First-principles data

According to r2SCAN, CaSn in Cmcm, #63 has a Sn 5s orbital occupancy per atom of 1.6, an occupied Sn 5s band center relative to the Fermi level of -7.47 eV, a Sn 5p orbital occupancy per atom of 3.6 and an occupied Sn 5p band center relative to the Fermi level of -2.26 eV.

At the r2SCAN level, Cs₂Rb₃KF₆ in C2/m, #12 shows a Cs 5p orbital occupancy per atom of 5.9, an occupied Cs 5p band center relative to the valence band maximum of -5.22 eV, a Rb 4p orbital occupancy per atom of 6.0, an occupied Rb 4p band center relative to the valence band maximum of -7.58 eV, a K 3p orbital occupancy per atom of 6.0 and an occupied K 3p band center relative to the valence band maximum of -10.36 eV.

At the r2SCAN+U+rVV10 level, Cs2NaVCl6 in Fm-3m shows a Cs 5p orbital occupancy per atom of 6.0, an occupied Cs 5p band center relative to the valence band maximum of -6.55 eV, a V 3d orbital occupancy per atom of 3.4, an occupied V 3d band center relative to the valence band maximum of -1.87 eV, a Cl 3p orbital occupancy per atom of 5.6 and an occupied Cl 3p band center relative to the valence band maximum of -2.11 eV.

At the r2SCAN level, Y₂Sc₃In₄ in Pnma, #62 shows an Y 4d orbital occupancy per atom of 1.9, an occupied Y 4d band center relative to the Fermi level of -1.48 eV, a Sc 3d orbital occupancy per atom of 1.7, an occupied Sc 3d band center relative to the Fermi level of -1.13 eV, an In 5s orbital occupancy per atom of 1.2 and an occupied In 5s band center relative to the Fermi level of -5.57 eV.

At the r2SCAN+rVV10 level, CeY₂In₃Te₆ in C2/m, #12 shows an In 5p orbital occupancy per atom of 1.1, a Te 5s orbital occupancy per atom of 1.7, an occupied Te 5s band center relative to the valence band maximum of -11.79 eV, a Te 5p orbital occupancy per atom of 4.5 and an occupied Te 5p band center relative to the valence band maximum of -3.34 eV.

At the r2SCAN+rVV10 level, ScInO₂Cl₂ in Pmm2, #25 shows an O 2p orbital occupancy per atom of 5.0, an occupied O 2p band center relative to the valence band maximum of -1.96 eV, a Cl 3p orbital occupancy per atom of 5.4 and an occupied Cl 3p band center relative to the valence band maximum of -1.48 eV.

At the r2SCAN+rVV10 level, BaPtCl6 in C2/c shows a Ba 5p orbital occupancy per atom of 6.0, an occupied Ba 5p band center relative to the valence band maximum of -10.99 eV, a Pt 5d orbital occupancy per atom of 8.0, an occupied Pt 5d band center relative to the valence band maximum of -3.44 eV, a Cl 3p orbital occupancy per atom of 5.4 and an occupied Cl 3p band center relative to the valence band maximum of -1.92 eV.

According to r2SCAN, LuCoGe₂ in Cmcm, #63 has a Ge 4s orbital occupancy per atom of 1.3, an occupied Ge 4s band center relative to the Fermi level of -9.34 eV, a Ge 4p orbital occupancy per atom of 2.9 and an occupied Ge 4p band center relative to the Fermi level of -3.79 eV.

According to r2SCAN, Li₃In(PO₄)₂ in C2/m, #12 has an In 5s orbital occupancy per atom of 0.5, an occupied In 5s band center relative to the valence band maximum of -6.36 eV, an In 5p orbital occupancy per atom of 0.8, an occupied In 5p band center relative to the valence band maximum of -4.94 eV, a P 3p orbital occupancy per atom of 1.1 and an occupied P 3p band center relative to the valence band maximum of -5.11 eV.

According to r2SCAN+U, MnOsSb₂O₆ in P2₁/c, #14 has a Sb 5p orbital occupancy per atom of 1.5, an occupied Sb 5p band center relative to the valence band maximum of -5.33 eV, an O 2p orbital occupancy per atom of 5.0 and an occupied O 2p band center relative to the valence band maximum of -5.00 eV.

At the r2SCAN level, strontium titanate (SrTiO₃) in P6₃/mmc, #194 shows a Ti 3d orbital occupancy per atom of 2.0, an occupied Ti 3d band center relative to the valence band maximum of -3.51 eV, an O 2p orbital occupancy per atom of 5.1 and an occupied O 2p band center relative to the valence band maximum of -2.39 eV.

At the r2SCAN+rVV10 level, Rb₂CdSiTe₄ in I-42m, #121 shows a Rb 4p orbital occupancy per atom of 6.0, an occupied Rb 4p band center relative to the valence band maximum of -10.92 eV, a Cd 4d orbital occupancy per atom of 10, an occupied Cd 4d band center relative to the valence band maximum of -7.99 eV, a Si 3p orbital occupancy per atom of 2.5 and a Te 5s orbital occupancy per atom of 1.8.